Calculated properties

According to DFT-PBEsol, TlAlSb2 in P-4m2 (+3% shear strain between [100] and [001]) has an elastic strain energy of 2.405 meV per atom and a shear stress σ<sub>s</sub> of 0.790 GPa.